DFT results

compound	symmetry	case	functional	computed VBM–CBM gap [eV]	expt.
intermetallic V2Au	C2/m, monoclinic	+0.5% biaxial strain in the (100) plane	r²SCAN	0.0	-
scandium gallium aluminum arsenide (ScGaAl2As4)	C2/m, monoclinic	-	HSE06	0.0	-
Ba2Al3InO8	P3	-	HISS	5.4	-
Hf3Si5Ge	C2, monoclinic	-	r²SCAN+SOC	0.0	-
silver copper fluoride (Ag2CuF4)	Cmce, orthorhombic	+1% biaxial strain in the (001) plane, other dimensions held	HSE06	2.7	-
lanthanum platinum palladium phosphide (La2Pt2Pd2P3)	I-4m2, tetragonal	-	HSE06	0.0	-
Cs2TeCl2Br4	I4/mmm, tetragonal	-	PBEsol	2.0	-
intermetallic NbCuAl	Imma, orthorhombic	on the lattice of ZrCuAl	v2-sregTM	0.0	-
HfTi3CN2	P1, triclinic	-0.8% uniaxial strain along [100]	r²SCAN	0.0	-
C2H6Cl5TaTe	Cmc21, orthorhombic	+3.6% shear strain between [010] and [001]	revPBE0	3.6	-
iron palladium selenide (FePd2Se2)	Ibam, orthorhombic	-1.6% uniaxial strain along [010]	HSE06	0.0	-
strontium lanthanum tin oxide (SrLa2SnO6)	R-3, rhombohedral	on the lattice of CaLa2SnO6	HSE06	5.8	-
Nb8Au	I4/mmm	-2% biaxial strain in the (001) plane	HSE12s	0.0	-
intermetallic Ag2Cu5	I4/mmm, tetragonal	started as Immm	HSE06	0.0	-
strontium aluminum gallium oxide (Sr6AlGaO2)	P4/mmm, tetragonal	P4/mmm order with 67% unlike pairs	LDA	0.0	-
intermetallic MnIrCoAl	P4/nmm, tetragonal	-	MS-B86bl	0.0	-
W2GaC	P63/mmc	-	HSE06	0.0	-
GeSi13	Cm, monoclinic	-	HSE06@PBE	1.1	-
intermetallic HfTiAu2	C2/m, monoclinic	+1.2% uniaxial strain along [100]	HISS	0.0	-
TiO2(B)	C2/m	+1% uniaxial strain along [100]	HSE06	4.4	TiO2 (TiO2 (B), C2/m): band gap = 3.0 eV (n-type)
magnesium iron boride (MgFe2B2)	I4/mmm, tetragonal	-	HISS	0.0	-
MgSn2Se2Te	Fmm2, orthorhombic	-	HSE06	0.5	-
intermetallic UIrAl	P-62m, hexagonal	-	PBEsol	0.0	-
intermetallic Co4CuIn	F-43m, cubic	-	PBEsol+SOC	0.0	-